PBE0-D3(BJ) gives the gas-phase reaction Ta(OH) → Ta + OH (remark: spin-orbit coupling is treated only roughly) a reactant Ta-O distance to the leaving group of 1.808 Å, a total Mayer-Wiberg bond order to the leaving ligand of 1.37, a relaxed force constant of the breaking bond of 249 N/m, a QTAIM charge of the leaving ligand in the reactant of -0.58 e and an electronic dissociation energy to unrelaxed fragments of 489 kJ/mol.

PBE0-D3(BJ) gives the gas-phase reaction TaCl4(dmae) → TaCl4 + dmae (dmae: 2-dimethylaminoethoxo) a reactant Ta-O distance to the leaving group of 1.870 Å, a reactant Ta-N distance to the leaving group of 2.471 Å, a total Mayer-Wiberg bond order to the leaving ligand of 1.36, a QTAIM charge of the leaving ligand in the reactant of -0.39 e and an electronic dissociation energy to unrelaxed fragments of 614 kJ/mol.